First-principles data

PET-OMAD-S (machine-learned potential) run on rhombohedral ScTlSe2(11-20) surface (R-3m), 3.9 Å thick layer finished: specific surface energy = 0.4 J m-2
PET-MAD-S 1.6 (machine-learned potential) run on monoclinic NaLaZn3CdP4 (Pm) finished: Voigt–Reuss–Hill shear modulus = 36.21 GPa, Young's modulus E in the Hill approximation = 91.30 GPa, maximum zone-centre vibrational frequency of the computational cell = 334.0 cm-1, excess enthalpy over a mechanical mixture of P2/m NaLaCd4P4 and P2/m NaLaZn4P4 = 22.49 meV atom⁻¹
WC run on trigonal MoSi4C5 (P3m1) finished: density of electronic states g(E) within roughly 0.4 eV on either side of the Fermi level = 0.232 states/eV per atom
PBE run on bcc Fe (Im-3m), (001) surface, 9.8 Å film finished: density of electronic states g(E) within roughly 0.2 eV on either side of the Fermi level = 1.078 states/eV per atom, spin polarization near the Fermi level = -15.43 %, maximum site-projected spin moment = 3.087 Bohr magnetons
PBEsol run on monoclinic Ti2GeSi3 (C2) finished: average volume per atom = 14 Å³/atom
PBE+rVV10L run on orthorhombic W2GeSi3 (Amm2) (remark: doubtful: it includes the strain energy of another functional's geometry) finished: heat of formation = -0.2 eV atom⁻¹
PBE run on orthorhombic CuGaSSe (I212121), neutral selenium self-interstitial, 32-atom host supercell, chemical potentials taken from the elemental phases (remark: doubtful: it includes the strain energy of another functional's geometry) finished: defect formation enthalpy ΔHf = 3.0 eV
r²SCAN run on rhombohedral Ca3AsPO8 (R3m) finished: heat of formation = -2.8 eV atom⁻¹
r²SCAN run on orthorhombic AlNbO4 (Cmc21) finished: average volume per atom = 12 Å³/atom
PBE+D3(BJ) run on monoclinic SnSSe (P21/m), atomically thin sheet, layer count 1 finished: heat of formation = -0.4 eV atom⁻¹
LDA run on CuPt-ordered Ga2PAs (R3m), (11-20) surface, 3.9 Å film finished: E_vac − E_VBM = 5.5 eV
rev-vdW-DF2 run on orthorhombic SnSe (Pnma), atomically thin sheet, layer count 1 (remark: doubtful) finished: cleavage energy = 0.5 J m-2
r2SCAN+D3(BJ)-ATM run on trigonal SnGe4Si(11-20) surface (P3m1), H-terminated 4.1 Å slab finished: E_vac − E_VBM = 5.0 eV
PET-MAD-S 1.6 (machine-learned potential) run on monoclinic Ir2PdZnB2 (Cc) finished: Voigt–Reuss–Hill shear modulus = 70.31 GPa, Young's modulus E in the Hill approximation = 190.2 GPa, maximum zone-centre vibrational frequency of the computational cell = 780.0 cm-1
LDA run on monoclinic Cs2Hg2Sb2Se3S3 (Cm) finished: average bond length from Se to its 3 closest atoms = 2.735 angstrom, average bond length from S to its 3 closest atoms = 2.676 angstrom
PBEsol run on hexagonal WSi2 (P6222), (11-20) surface, 3.1 Å film finished: mean nearest-neighbour distance = 2.399 angstrom, slab thickness between the outermost nuclei = 2.760 angstrom, shortest interatomic distance = 2.308 angstrom
HSE06 run on InGa3Se3S (P3m1) finished: calculated max. energy gap near EF = 1.635 eV, calculated gap between the highest occupied and lowest unoccupied levels = 1.635 eV
PBEsol run on Ti2WSi2Ge4 (C2) finished: heat of formation = -0.4 eV atom⁻¹
LDA run on InSbTe3, atomically thin sheet (remark: doubtful) finished: E_vac − E_CBM = 4.8 eV
r2SCAN+D3(BJ)-ATM run on hexagonal ZnIn2S4 (P63mc), atomically thin sheet, 2 monolayers (remark: doubtful) finished: workfunction = 7.1 eV
PET-OMAD-S (machine-learned potential) run on orthorhombic Ga3AlAs4 (Amm2), arsenic-site bismuth (next to 4 Ga), 1 out of 16 finished: ΔE_sub = 1.1 eV
rVV10 run on monoclinic Sn2Pb3Ge3Te2Se6 (Cm) finished: ρ_calc = 6.366 g cm⁻³, mean nearest-neighbour distance = 2.766 angstrom, lattice constant a = 9.377 angstrom, b = 8.491 angstrom, cell length c = 12.70 angstrom, cell angle beta (conventional cell) = 111.2 deg
PBE run on rhombohedral GaAlSb2(11-20) surface (R3m), 8.8 Å thick layer finished: E_vac − E_CBM = 4.0 eV
SevenNet-0 (machine-learned potential) run on CuGaTi2O6 (R3), In substituting for Ga, 1 in 4 finished: ΔE_sub = 0.5 eV